Simulation summary

According to RPBE//r2SCAN+rVV10, the reaction HCl(g) → Cl(surface) + 1/2 H2(g) on Cl-covered Ir(100) at a coverage of 13.6 Cl atoms/nm², starting from the clean surface (lateral cell area of 1.18 nm²) (remark: r2SCAN+rVV10 missed its lab check; a rebuilt layer, which a real surface needn't reach) has a mean differential reaction energy over the range from zero to this coverage of -0.01 eV. At the rev-vdW-DF2 level, the band of the antisymmetric Hf-Cl stretch of Cl bonded to Hf (one mode per cell) at the reacting site before the step O-HfCl3* + tBuOH → O-HfCl2(OtBu)* + HCl (earlier: HfCl4 binds at O-H and loses Cl as HCl) on α-cristobalite SiO2(101) with 4.9 single silanols per nm² (1.6 nm² cell) (remark: such values missed their lab check in r2SCAN+rVV10; less sure, as it couples to atoms that were held) shows a harmonic vibrational frequency of 348 1/cm. At the r2SCAN+rVV10 level, the band of the bend of CH bonded to two C and Ru (mixed with the C-C stretch of CH bonded to two C and Ru; the highest in wavenumber of 6 such; 2 modes per cell) at the reacting site after the step RuCp2 → Ru(C5H5)* + C5H5* on bare Ta(110) (1.2 nm² cell) (remark: not checked against measurements; the product may have lower forms) shows an I_IR per cell (E ⊥ surface) of 0.1 km/mol. At the r2SCAN+rVV10//rev-vdW-DF2 level, Rh(acac)(CO)2 adsorbed on Rh(211) precovered with 7.9 NH per nm² (1.78 nm² cell, acac: acetylacetonate) (remark: the same calculation in rev-vdW-DF2 missed its lab check on clean surfaces; an adsorbed state may be short-lived; the slab's lower magnetic state isn't used; it binds differently on the clean surface) shows an adsorption energy difference from the bare surface (positive if weaker) of 2.51 eV.